Simulation summary

In₂Ga₂SeS₃ (#42) by PET-OMat-S (machine-learned potential) (remark: doubtful: the cell and its end members may not have kept one structure) → excess enthalpy over a mechanical mixture of I4/mcm InGaSe₂ and I4/mcm InGaS₂ 2.350 meV/atom